First-principles data

Calculations on Nb4Co2Ag (space group Cmmm) with PET-OMat-S (machine-learned potential) yield a G_VRH of 77.13 GPa, a polycrystalline Young's modulus (Hill) of 201.6 GPa, a highest phonon frequency at q = 0 for the cell used in the calculation of 350.8 cm⁻¹, an enthalpy of mixing ΔH_mix from the P6/mmm end members Nb4Co3 and Nb4Ag3 of 49.66 meV/atom, an isotropic Poisson ratio (VRH) of 0.306 and a speed of sound (longitudinal, polycrystalline) of 5.548 km s⁻¹.
Calculations on In6AlGaPtO8 (space group F-43m) with DFT-r2SCAN yield a G_VRH of 61.17 GPa, a polycrystalline Young's modulus (Hill) of 161.0 GPa, an enthalpy of mixing ΔH_mix from the Fm-3m end members In6Ga2PtO8 and In6Al2PtO8 of -0.162 meV/atom, an isotropic Poisson ratio (VRH) of 0.316, a speed of sound (longitudinal, polycrystalline) of 5.552 km s⁻¹ and a speed of sound (shear waves, polycrystal) of 2.878 km s⁻¹.
With SevenNet-0 (machine-learned potential), we obtain for Cr2Rh3Pt4 (space group C2/m) (remark: not the ground state) a G_VRH of 53.38 GPa, a polycrystalline Young's modulus (Hill) of 148.3 GPa, an isotropic Poisson ratio (VRH) of 0.389, a speed of sound (longitudinal, polycrystalline) of 4.409 km s⁻¹, a speed of sound (shear waves, polycrystal) of 1.878 km s⁻¹ and a ΘD (elastic) of 258.9 K.
With SevenNet-l3i5 (machine-learned potential), we obtain for H4NCl (space group P-43m) a G_VRH of 11.20 GPa, a polycrystalline Young's modulus (Hill) of 29.41 GPa, a c11 of 45.18 GPa, a c12 of 16.64 GPa, a c44 of 9.52 GPa and an isotropic Poisson ratio (VRH) of 0.312.
Calculations on ordered Cd0.2Hg0.6Zn0.2Te (space group R3m) with Stillinger-Weber (force field) yield a G_VRH of 16.41 GPa, a polycrystalline Young's modulus (Hill) of 43.89 GPa, a c11 of 71.28 GPa, a c12 of 34.60 GPa, a c13 of 30.88 GPa and a c33 of 68.75 GPa.
With DFT-r2SCAN, we obtain for MnFeNi2 (space group R3m) (remark: doubtful) a G_VRH of 66.77 GPa, a polycrystalline Young's modulus (Hill) of 176.5 GPa, a c11 of 276.8 GPa, a c12 of 114.6 GPa, a c13 of 92.00 GPa and a c33 of 337.4 GPa.
With PET-MAD-S 1.6 (machine-learned potential), we obtain for ordered Al0.75Ga0.25Sb0.5As0.5 (space group Cmm2) a G_VRH of 33.23 GPa, a polycrystalline Young's modulus (Hill) of 83.69 GPa, a highest phonon frequency at q = 0 for the cell used in the calculation of 352.1 cm⁻¹, an enthalpy of mixing ΔH_mix from the P-43m end members Al3GaSb4 and Al3GaAs4 of 32.83 meV/atom, an isotropic Poisson ratio (VRH) of 0.259 and an empirically predicted hardness HV of 5.018 GPa.
Calculations on In4GaAs3Sb2 (space group Cm) with PET-OMAD-S+D3(BJ) (machine-learned potential) yield a G_VRH of 23.69 GPa, a polycrystalline Young's modulus (Hill) of 62.03 GPa, an isotropic Poisson ratio (VRH) of 0.309, an empirically predicted hardness HV of 3.577 GPa, a speed of sound (longitudinal, polycrystalline) of 3.834 km s⁻¹ and a speed of sound (shear waves, polycrystal) of 2.015 km s⁻¹.
With MACE-MPA-0 (machine-learned potential), we obtain for Co3Pd2 (space group P-6m2) a G_VRH of 68.31 GPa, a polycrystalline Young's modulus (Hill) of 181.8 GPa, a c11 of 287.6 GPa, a c12 of 145.7 GPa, a c13 of 106.2 GPa and a c33 of 321.0 GPa.
With MACE-MPA-0 (machine-learned potential), we obtain for Ag4Zn (space group C2/m) a G_VRH of 19.82 GPa, a polycrystalline Young's modulus (Hill) of 54.90 GPa, an isotropic Poisson ratio (VRH) of 0.385, a speed of sound (longitudinal, polycrystalline) of 3.338 km s⁻¹, a speed of sound (shear waves, polycrystal) of 1.444 km s⁻¹ and a ΘD (elastic) of 187.6 K.
Calculations on Zn3Se2Te (space group I-4m2) with MACE-MPA-0 (machine-learned potential) yield a G_VRH of 22.45 GPa, a polycrystalline Young's modulus (Hill) of 58.72 GPa, a c11 of 87.16 GPa, a c12 of 23.03 GPa, a c13 of 42.37 GPa and a c33 of 68.62 GPa.
Calculations on B7N4P3 (space group Imm2) with DFT-PBEsol yield a G_VRH of 227.8 GPa, a polycrystalline Young's modulus (Hill) of 525.0 GPa, an isotropic Poisson ratio (VRH) of 0.152 and an empirically predicted hardness HV of 34.40 GPa.
With PET-OMat-S (machine-learned potential), we obtain for SnGe3Si9C (space group Cm) a G_VRH of 52.13 GPa, a polycrystalline Young's modulus (Hill) of 128.2 GPa, a highest phonon frequency at q = 0 for the cell used in the calculation of 688.7 cm⁻¹, an enthalpy of mixing ΔH_mix from the Cm end members Ge4Si9C and Sn4Si9C of 9.445 meV/atom, an isotropic Poisson ratio (VRH) of 0.229 and a speed of sound (longitudinal, polycrystalline) of 6.463 km s⁻¹.
With DFT-PBEsol, we obtain for Sn2GeSi (space group P21/m) a G_VRH of 32.38 GPa, a polycrystalline Young's modulus (Hill) of 81.37 GPa, an isotropic Poisson ratio (VRH) of 0.257, an empirically predicted hardness HV of 4.889 GPa, a speed of sound (longitudinal, polycrystalline) of 4.411 km s⁻¹ and a speed of sound (shear waves, polycrystal) of 2.524 km s⁻¹.
With DFT-PBEsol, we obtain for RbLiSnF6 (space group P312) a G_VRH of 11.71 GPa, a polycrystalline Young's modulus (Hill) of 30.42 GPa, a c11 of 45.27 GPa, a c12 of 19.84 GPa and a c13 of 15.79 GPa.
With PET-OMat-S (machine-learned potential), we obtain for TiCrN (space group P4/nmm) a G_VRH of 147.0 GPa, a polycrystalline Young's modulus (Hill) of 365.4 GPa, a c11 of 418.0 GPa, a c12 of 139.9 GPa, a c13 of 134.3 GPa and a c33 of 483.5 GPa.